Computed values

r2SCAN meta-GGA predicts that tetragonal Pt9FeMn2 (space group P4/mmm, No. 123) has a Js of 0.93 T and a P(EF) of 27 %.

r²SCAN+U+rVV10 gives triclinic MoAg2KBr8 (space group P-1, No. 2) a Js of 0.087 T and a P(EF) of 39 %.